Computed values

[r²SCAN+U] MnMoO4F2 (P1): ΔE_f = -2.05 eV atom⁻¹
[DFT-r2SCAN] NaMo2O4 (C2/m): ΔE_f = -2.05 eV atom⁻¹
[r²SCAN+rVV10] hexagonal Sb1 Se3 Sn1 Tl1 (#173): K_0 = 26 GPa
[r²SCAN+U] orthorhombic thallium manganese oxide (Tl2MnO3) (#74): ΔE_f = -1.25 eV atom⁻¹
[DFT-r2SCAN] Ti3CuP2 (Pmc21) (remark: the magnetic order is undecided): highest magnetic moment on any atom = 0.24 μ_B, saturation magnetization = 0.00 T, magnitude of the spin polarization at the Fermi level = 0.0 %, energy gain of the FM state over the most stable alternative spin configuration = -2 meV per magnetic atom
[r²SCAN+rVV10] Na5Mg2Mn5O14 (Cmcm) (remark: the magnetic order is undecided): magnetic moment = 0.00 μB/atom
[r²SCAN+rVV10] rhombohedral lutetium rhodium oxide (Lu3RhO6) (#148): ΔE_f = -3.17 eV atom⁻¹
[DD-r²SCANH with spin-orbit coupling] rhombohedral strontium mercury hafnium oxide (SrHgHf2O6) (#155): minimum direct energy gap less the fundamental gap with the dielectric-dependent hybrid DD-r²SCANH = 0.00 eV
[DFT-r2SCAN] KLi3Te2 (P4/nmm): K_0 = 24 GPa
[DFT-HSE06] orthorhombic palladium platinum sulfide (PdPtS2) (#47): magnetic moment = 0.00 μB/atom
[r²SCAN+U] rhombohedral sodium uranium oxide (NaU2O6) (#146): ΔE_f = -3.12 eV atom⁻¹
[DFT-HSE06] trigonal Be1 K2 O8 S2 (#143): calculated band gap = 5.85 eV